Na2Mg(SO3)2·2H2O (P-1) was studied in derived from the RPA on the volume (on PBEsol's orbitals), where its RPA mass density equals 2.27 g/cm^3.
HfO2 (Pca21) was studied in derived from the RPA on the volume (on r2SCAN's orbitals), where its RPA mass density equals 10.65 g/cm^3. In the lab, HfO2 (tetragonal, P42/nmc) shows a density of 10.1 g/cm³.
Within derived from the RPA on the volume (on r2SCAN's orbitals), NiTa2H3 (Pna21) is found to have a RPA mass density of 13.35 g/cm^3.
Bi2TeO6 (Cmce) was studied in derived from the RPA on the volume (on r2SCAN's orbitals), where its RPA mass density equals 8.92 g/cm^3.